{"compound": "In2GaAl2P5", "space_group": "R3m", "method": "r²SCAN0+D4", "calculated band gap [eV]": 2.7}